Computed values

1. CH2CH2CHC(ads) on Rh(211): optB88-vdW//rev-vdW-DF2 (remark: the same calculation in rev-vdW-DF2 missed its lab check) formation energy relative to CH4(g) and H2(g) 3.00 eV
2. an interstitial N2 molecule in amorphous In-Ga-Zn oxide (In:Ga:Zn = 2:2:1), at a site beside a void where it rests at charge 0 as an N2 molecule, with N bonded to no metal, and N bonded to no metal, Fermi level at the conduction band minimum, against N2 gas: HSE06 (relaxed in HSE06) (remark: a learned potential made the glass; not checked against measurements; without dispersion; one site in one model) formation energy at charge 0 1.46 eV